Pt(111) surface with a 1/4 ML (2×2) oxygen overlayer in fcc hollow sites, surface Pt atom (bonded to 9 Pt; 1.3 Å below the surface's top heavy atom; one of 4 alike); RPBE ΔSCF on r2SCAN+rVV10 geometries; binding energy of the Pt 4f7/2 photoemission line (zero at the Fermi level, calibrated using one measured line) 70.62 eV; Pt 4f7/2 binding energy shift relative to the substrate peak -0.45 eV